DFT results

According to DFT-PBEsol, Pt₅HgP in P4/mmm (relaxed using the r2SCAN functional) has a Fermi velocity averaged over the Fermi surface of 5.67 ×10⁵ m/s.

According to hybrid DFT (HSE06), TiReSi in P6̄2m (relaxed using the r2SCAN functional) has a Fermi velocity averaged over the Fermi surface of 4.71 ×10⁵ m/s.

At the DFT (r2SCAN) level, YCd₃ in Fm3̄m (relaxed using the r2SCAN functional) shows a Fermi velocity averaged over the Fermi surface of 9.19 ×10⁵ m/s.

According to DFT (r2SCAN), α-ThSi2-type lanthanum digermanide in I4₁/amd (relaxed using the r2SCAN functional) has a Fermi velocity averaged over the Fermi surface of 7.00 ×10⁵ m/s.

According to DFT-PBEsol, CaAl₂Si₂ in P3̄m1 (relaxed using the r2SCAN functional) has a Fermi velocity averaged over the Fermi surface of 5.35 ×10⁵ m/s.

At the DFT (r2SCAN) level, Sr₁₀Al₄Si₆O in Immm (r2SCAN-relaxed structure, a < b < c) shows a Fermi velocity averaged over the Fermi surface of 3.80 ×10⁵ m/s.

At the DFT (r2SCAN) level, β1-Cu₃Al in Fm3̄m (relaxed using the r2SCAN functional) (remark: the lattice has imaginary phonons at 295 K in one or more functionals) shows a Fermi velocity averaged over the Fermi surface of 12.5 ×10⁵ m/s.

At the DFT (r2SCAN) level, YPtSi in Pnma (r2SCAN structure, axes b < a < c) shows a Fermi velocity averaged over the Fermi surface of 5.85 ×10⁵ m/s.

At the hybrid DFT (HSE06) level, C15 ZrMo₂ (relaxed using the r2SCAN functional) shows a Fermi velocity averaged over the Fermi surface of 7.37 ×10⁵ m/s.

According to hybrid DFT (HSE06), Au₃Cd in Pm3̄m (relaxed using the r2SCAN functional) has a Fermi velocity averaged over the Fermi surface of 15.5 ×10⁵ m/s.

At the LAK level, sylvanite AgAuTe₄ (r2SCAN-optimized geometry with lattice parameters b < a < c) (remark: without dispersion, so weakly bound layers or chains may lie too far apart; its Fermi surface is small, so slight doping could change this greatly; it has a gap, or nearly one, in some functional, so may be no metal) shows a Fermi velocity averaged over the Fermi surface of 2.83 ×10⁵ m/s.

At the hybrid DFT (HSE06) level, CaPtIn2 in Cmcm (r2SCAN structure, axes a < c < b) shows a Fermi velocity averaged over the Fermi surface of 8.71 ×10⁵ m/s.

According to LAK, V₂Al₅Ge₅ in Cmcm (r²SCAN geometry, a < c < b setting) has a Fermi velocity averaged over the Fermi surface of 4.38 ×10⁵ m/s.

At the DFT (r2SCAN) level, Chevrel-phase YMo₆S₈ (relaxed using the r2SCAN functional) shows a Fermi velocity averaged over the Fermi surface of 2.05 ×10⁵ m/s.

According to hybrid DFT (HSE06), SrAu2Al2 in P4/nmm (r2SCAN structure) has a Fermi velocity averaged over the Fermi surface of 7.93 ×10⁵ m/s.

According to r2SCAN+SOC, Y₃WB₇ in Cmcm (r²SCAN geometry, a < c < b setting) has a Fermi velocity averaged over the Fermi surface of 3.19 ×10⁵ m/s.

At the r2SCAN+SOC level, Y₅Si₃H in P6₃/mcm (relaxed using the r2SCAN functional) (remark: a lower, magnetic state may exist) shows a Fermi velocity averaged over the Fermi surface of 2.95 ×10⁵ m/s.

According to DFT (r2SCAN), YReB₄ in Pbam (geometry optimized at the r²SCAN level, axis convention c < a < b) has a Fermi velocity averaged over the Fermi surface of 3.38 ×10⁵ m/s.

According to r2SCAN+SOC, Heusler Ni₂CuSn (relaxed using the r2SCAN functional) (remark: the lattice has imaginary phonons at 295 K in one or more functionals) has a Fermi velocity averaged over the Fermi surface of 6.78 ×10⁵ m/s.

According to hybrid DFT (HSE06), CaCu₄P₂ in P4₂/mnm (relaxed using the r2SCAN functional) has a Fermi velocity averaged over the Fermi surface of 7.09 ×10⁵ m/s.

At the LAK level, CaCd2 in Imma (r2SCAN structure, axes a < b < c) shows a Fermi velocity averaged over the Fermi surface of 7.28 ×10⁵ m/s.

At the LAK level, CaPdPb in P6̄2m (relaxed using the r2SCAN functional) shows a Fermi velocity averaged over the Fermi surface of 6.01 ×10⁵ m/s.

At the DFT-PBEsol level, TaIr in Pmma (relaxed using the r2SCAN functional, b the shortest axis and a the longest) shows a Fermi velocity averaged over the Fermi surface of 5.18 ×10⁵ m/s.

At the DFT-PBEsol level, Mg₂Pb (magnesium plumbide) in Pnma (r2SCAN-optimized geometry with lattice parameters b < a < c) shows a Fermi velocity averaged over the Fermi surface of 7.44 ×10⁵ m/s.